| Crystal | Space group | Method | Average DOS within approximately ±0.4 eV of the Fermi level [states/eV per atom] |
|---|---|---|---|
| TaPtSi | F-43m | DFT-HSE06 | 0.829 |